According to HSE06 hybrid DFT, the barium-nitrogen pair (BaHf–NO) in monoclinic hafnium oxide (charge +2, spin 1/2, on the O site with 3 Hf at a mean 2.08 Å, about C1 symmetry, nucleus: Ba with 9 O at 2.32 to 3.16 Å and 1 N at 2.85 Å, part of the defect, 2.85 Å from the atom with the most spin) (remark: the isotropic part lacks core polarization) has a principal ¹³⁷Ba hyperfine value (smallest in size) of 12.5 MHz, a principal ¹³⁷Ba hyperfine value (middle in size) of 13.8 MHz and a principal ¹³⁷Ba hyperfine value (largest in size) of 20.1 MHz.